Computed values

Q: What does HISS give for an interfacial O-vacancy–2H complex at the Al₂O₃/GaAs(001) interface with Ga termination (0.1 Å into the amorphous Al2O3 from interface 1, the upper cation-terminated (001) face of GaAs against Al2O3) (remark: one site in one model; shallow levels aren't counted; the passivant doesn't stay bonded at the defect; includes a wider rearrangement of the stack)?
A: The stable charge with the Fermi level at the VBM of GaAs is 4 e and the stable charge with the Fermi level at the CBM of GaAs is -2 e.